Computed values

| Crystal | Space group | Case | Method | Remark | Result |
|---|---|---|---|---|---|
| ruthenium monoaluminide (RuAl) | #221 | Rh dopant on a Ru site ($\mathrm{Rh_{Ru}}$), Δμ$_{i}$ ≤ 0 and vacancy E$_{f}$ ≥ 0 as the only bounds on the rich limits, no limits from other compounds | optB86b-vdW on r2SCAN geometries | not checked against measurements | solution energy of Rh under Ru-rich conditions, relative to bulk Rh -1.02 eV; solution energy of Rh under Al-rich conditions, relative to bulk Rh -2.28 eV |
| tetragonal strontium titanium oxide | #140 | Ag dopant on a Ti site ($\mathrm{Ag_{Ti}}$), charge +1, atom: Ag with 6 O at 1.98 Å, part of the defect | r2SCAN meta-GGA | metastable, as the same atoms form a lower defect | QTAIM atomic charge of Ag in the ground state 1.50 e |
| indium gallium oxide (amorphous, 1 In per 5 Ga) | - | O atom (bonded to 1 In and 2 Ga; 2.78 Å from the defect) at an O vacancy (charge +2; the missing O was bonded to 3 Ga; nearest metals Ga at 1.4 Å, Ga at 2.2 Å, Ga at 2.4 Å, Ga at 3.4 Å and Ga at 3.5 Å) | HSE06 on r2SCAN geometries | such values missed their lab check; a learned potential made the glass; the structure isn't a minimum in HSE06; includes a lasting rearrangement of the glass | ¹⁷O NMR quadrupolar coupling parameter C_Q -5.52 MHz |
| the gas-phase reaction HfCpCl3 + B(OH)(OSiH3)2 → Hf(OB(OSiH3)2)Cl3 + CpH | - | second reactant: a molecular model of boron's hydroxyl; surface modeled: silica | PBE0-D3(BJ)//ωB97X-D3(BJ) | not checked against measurements; the new group bends back onto the metal, which a surface may not allow | reaction enthalpy ΔH$_{r}$ (298 K) 24.3 kJ/mol |